Computed values

ωB97X-D3(BJ) predicts that an intermediate of the gas-phase ligand exchange Al(CH3CH(CH3)O)(CH3)2 + AlH3 → AlH(CH3)2 + AlH2(CH3CH(CH3)O) (2S+1 = 1, both reactant-side and product-side bonds present) has an entropy at 298 K and 1 bar relative to the separated reactants of -173.7 J/(mol K), a Al-Al distance (additional bond between the two reactants) of 2.68 Å, a Al-Al Mayer bond order (additional bond between the two reactants) of 0.19 and a total Hirshfeld charge on the first reactant's atoms of 0.08 e. hybrid DFT (HSE06) gives the Σ3 (112)[1-10] symmetric tilt grain boundary in diamond-cubic Ge (remark: from thin grains and few k-points, so it can be tenths of an eV off) a theoretical band gap of 1.02 eV, a highest occupied level relative to the bulk valence band maximum of -0.28 eV and a lowest empty level relative to the bulk conduction band minimum of 0.02 eV. DFT (PBEsol) predicts that an ordered alloy formed by replacing 1 out of every 4 As atoms with Sb in GaAs (#216) (neutral Ga₄As₃Sb supercell, space group P4̄3m, (111)[112̄] shear, all other stress components relaxed) has a true shear stress (at 21% shear strain) of 4.17 GPa, a true shear stress (at 24.5% shear strain) of 4.31 GPa, a true shear stress (at 28% shear strain) of 4.23 GPa and a true shear stress (at 31.5% shear strain) of 4.07 GPa. scalar-relativistic r²SCAN predicts that a free pair of neutral magnesium and selenium atoms (lowest state found, E(AB) − E(A) − E(B)) (remark: not checked against measurements) has an interaction energy (0.2 Å apart) of 7819.3 eV, an interaction energy (0.25 Å apart) of 4914.8 eV, an interaction energy (0.3 Å apart) of 3217.7 eV, an interaction energy (0.35 Å apart) of 2181.3 eV, an interaction energy (0.4 Å apart) of 1530.4 eV and an interaction energy (0.45 Å apart) of 1111.0 eV.